{"formula": "Cs2Cd2AsBi", "sg": "P4mm", "xc": "PET-OMAD-S (machine-learned potential)", "enthalpy of formation [eV per atom]": -0.37}
{"formula": "YRhH6", "sg": "R-3m", "xc": "PBEsol", "enthalpy of formation [eV per atom]": -0.46}
{"formula": "C18H10F2N2O4", "sg": "P-1", "xc": "r2SCAN-L", "remark": "doubtful: it includes the strain energy of another functional's geometry", "enthalpy of formation [eV per atom]": -0.32}
{"formula": "Ti2SiAsTe2", "sg": "P-4m2", "xc": "PET-OMat-S (machine-learned potential)", "remark": "doubtful: it includes the strain energy of another functional's geometry", "enthalpy of formation [eV per atom]": -0.63}
{"formula": "LuAu2", "sg": "P6/mmm", "xc": "BEEF-vdW", "enthalpy of formation [eV per atom]": -0.64}
{"formula": "AgGaSeSO8", "sg": "C2/m", "case": "C2/m order with 0% unlike pairs", "xc": "r2SCAN", "enthalpy of formation [eV per atom]": -1.19}
{"formula": "Be3ZnTe3S", "sg": "Imm2", "case": "Cm order with 42% unlike pairs", "xc": "HSE06", "enthalpy of formation [eV per atom]": -0.58}
{"formula": "PdAuIn", "sg": "I4mm", "xc": "r2SCAN+rVV10", "remark": "doubtful: it includes the strain energy of another functional's geometry", "enthalpy of formation [eV per atom]": -0.36}
{"formula": "YSc4N5", "sg": "R-3m", "xc": "r2SCAN+rVV10", "remark": "doubtful: it includes the strain energy of another functional's geometry", "enthalpy of formation [eV per atom]": -2.22}
{"formula": "CsNa2AsO4", "sg": "I-42m", "xc": "HSE06", "enthalpy of formation [eV per atom]": -1.75}
{"formula": "Nb4Zn3", "sg": "P6/mmm", "xc": "LDA", "enthalpy of formation [eV per atom]": -0.14}
{"formula": "PX-phase PbTiO3", "xc": "r2SCAN", "enthalpy of formation [eV per atom]": -2.58, "experiment": "PbTiO3 (P4mm): formation enthalpy -1195 kJ/mol (298 K)"}
{"formula": "wadsleyite (Mg2SiO4)", "sg": "Imma", "xc": "LAK", "remark": "doubtful: it includes the strain energy of another functional's geometry", "enthalpy of formation [eV per atom]": -3.10, "experiment": "formation enthalpy -2139 kJ/mol (wadsleyite, 298 K)"}
{"formula": "CaAu5Ge2", "sg": "Immm", "xc": "MACE-MPA-0 (machine-learned potential)", "enthalpy of formation [eV per atom]": -0.27}
{"formula": "Y6IrSe12", "sg": "R-3", "xc": "N12", "remark": "doubtful: it includes the strain energy of another functional's geometry", "enthalpy of formation [eV per atom]": -1.25}
{"formula": "Pd4Te3SeBr8", "sg": "Cm", "xc": "rev-vdW-DF2", "enthalpy of formation [eV per atom]": -0.53}
{"formula": "Al3NO7", "sg": "R3m", "xc": "MACE-MPA-0 (machine-learned potential)", "enthalpy of formation [eV per atom]": -2.14}
{"formula": "BaTiS4", "sg": "C2/c", "xc": "LDA", "remark": "doubtful: it includes the strain energy of another functional's geometry", "enthalpy of formation [eV per atom]": -1.42}
{"formula": "TaMoW2", "sg": "Fm-3m", "xc": "HSE06", "enthalpy of formation [eV per atom]": -0.07}
{"formula": "MgZn6S7", "sg": "R3m", "xc": "r2SCAN", "enthalpy of formation [eV per atom]": -1.07}
{"formula": "Pd2Au3AgIn3", "sg": "P-62m", "xc": "PET-MAD-S 1.6 (machine-learned potential)", "enthalpy of formation [eV per atom]": -0.24}
{"formula": "YScGe2O7", "sg": "C2", "xc": "MACE-MPA-0+D3(BJ) (machine-learned potential)", "enthalpy of formation [eV per atom]": -2.80}
{"formula": "W2TiMoS8", "sg": "Pmm2", "xc": "rev-vdW-DF2", "enthalpy of formation [eV per atom]": -1.05}
{"formula": "Y3Au2Cd3", "sg": "P-62m", "xc": "PBEsol", "enthalpy of formation [eV per atom]": -0.61}